{"compound": "InGaZnO4 in the amorphous state", "system": "Zn atom (neighbours O at 1.94, 1.95 and 2.01 Å; nearest metal Ga at 2.90 Å; 1.91 Å from the defect) at an O vacancy (charge +1; the missing O was bonded to 2 Ga and 2 Zn; nearest metals Ga at 1.6 Å, Zn at 1.9 Å, Zn at 2.4 Å, Ga at 2.4 Å and Zn at 3.5 Å)", "method": "r2SCAN", "remark": "not checked against measurements; a learned potential made the glass; the isotropic part lacks core polarization; this form is never the stable one in HSE06", "contact hyperfine coupling to the Zn-67 nucleus [MHz]": 204, "⁶⁷Zn hyperfine coupling Axx (smallest-magnitude principal value) [MHz]": 193, "⁶⁷Zn HFC tensor principal value of intermediate magnitude [MHz]": 197, "principal ⁶⁷Zn HFCC (largest in magnitude) [MHz]": 222}